Computed values

r2SCAN+rVV10 run on CaO4Ti2 (Cmcm), Te_Ti center, 1 in 12 finished: substitution energy = 6.73 eV
SOGGA run on BaO3Pd (C2/m), (110) facet, 9.7 Å film finished: ionisation energy = 3.60 eV
HSE06 run on Ag2CuInS4 (I-4), (100) facet, 11.2 Å film (remark: doubtful: it includes the strain energy of another functional's geometry) finished: specific surface energy = 0.09 J/m^2
HSE06 run on As8Be2Cd2PbSn3 (C2) (remark: doubtful: it includes the strain energy of another functional's geometry) finished: ΔE_f = -0.17 eV atom⁻¹
r2SCAN run on HfPd3 (R-3m) finished: electronic DOS in a window of about ±0.4 eV centered on the Fermi energy = 0.200 states/eV per atom
PBEsol run on GaIn6N7 (I-4m2) finished: ΔE_f = -0.05 eV atom⁻¹
LDA run on Ag2AuMg3 (P4/mmm), (110) facet, 9.3 Å film finished: theoretical bandgap energy = 0.00 eV
mBEEF run on Sc4Ir3 (R-3m), (0001) surface, 14.6 Å film finished: theoretical bandgap energy = 0.00 eV